Computed values

PBEsol run on Cu₂InAlO₄ [C2/m], +1% biaxial strain in (010), no Poisson relaxation (remark: doubtful) finished: harmonic mean of the directional hole effective masses = 3.247 mₑ
PBEsol run on SiO₂ [Ama2] finished: harmonic mean of the directional hole effective masses = 4.105 mₑ
PBEsol run on cubic BaZrO₃ [Pm3̄m], external pressure of 3 GPa (remark: doubtful) finished: harmonic mean of the directional hole effective masses = 1.118 mₑ
PBE run on baddeleyite-type HfO₂, +2.4% (001) biaxial strain (remark: doubtful) finished: harmonic mean of the directional hole effective masses = 2.446 mₑ
r2SCAN run on GeSb₂Se₂Te₂ [R3m] (remark: doubtful: the gap is so narrow that the bands may be inverted) finished: harmonic mean of the directional hole effective masses = 0.078 mₑ
GFN1-xTB (tight binding) run on B2NP [Ima2] finished: harmonic mean of the directional hole effective masses = 0.383 mₑ, Hill shear modulus = 170.9 GPa, modulus of elasticity (Hill average) = 414.7 GPa, highest phonon frequency at q = 0 for the cell used in the calculation = 947.6 1/cm, relative energy E_rel (reference: R3m ordering) = -30.82 meV per atom
LDA run on GeSi₁₁ [P4̄m2] finished: harmonic mean of the directional hole effective masses = 0.216 mₑ
r2SCAN run on In₃P₂As [I4̄m2], -0.8% (100) biaxial strain finished: harmonic mean of the directional hole effective masses = 0.135 mₑ, total energy per atom referenced to zero strain = 1.358 meV per atom, ⟨σ_∥⟩ (tension positive) = -1.028 GPa
LAK run on LiAuI₄ [P2₁/c], +1.5% biaxial strain in (001), no Poisson relaxation finished: harmonic mean of the directional hole effective masses = 1.155 mₑ
PBEsol run on Ga₄Al₃Sb₇ [R3m] finished: harmonic mean of the directional hole effective masses = 0.067 mₑ
GLLB-SC run on Mg3Zn3TeS2Se3 [P31m] finished: harmonic mean of the directional hole effective masses = 0.451 mₑ
PBE run on SnWO₅ [Pmn2₁], [001] axis strained uniaxially by -1.2% finished: harmonic mean of the directional hole effective masses = 2.742 mₑ
r2SCAN run on Mg₃Y₂As₄ [P4̄3m] finished: harmonic mean of the directional hole effective masses = 0.518 mₑ
PBEsol run on ordered Na₀.₅Li₀.₅H [P4/mmm], +1% (001) biaxial strain finished: harmonic mean of the directional hole effective masses = 0.668 mₑ, total energy per atom referenced to zero strain = 0.163 meV per atom, ⟨σ_∥⟩ (tension positive) = 0.701 GPa
PBEsol run on CsKNiF₆ [F4̄3m] finished: harmonic mean of the directional hole effective masses = 4.667 mₑ
PBEsol run on YScTa₂O₈ [P2], -1.6% (001) biaxial strain (remark: doubtful) finished: harmonic mean of the directional hole effective masses = 2.295 mₑ